First-principles data

ScYN₂ (P4/mmm, #123), (110) surface, film 9.4 angstroms in thickness
functional: PET-OMat-S (machine-learned potential)
surface energy: 0.92 J m⁻²

CrB-type BaPb, (001) surface, film 7.2 angstroms in thickness
functional: AM05
surface energy: 0.56 J m⁻²

AgCuO (P4₃22, #95), (100) surface, film 8.8 angstroms in thickness
functional: PET-MAD-S 1.6 (machine-learned potential)
surface energy: 0.89 J m⁻²

B1 ScN, (001) surface, film 13.5 angstroms in thickness
functional: DFT-HSE06
valence band maximum below the vacuum level: 4.11 eV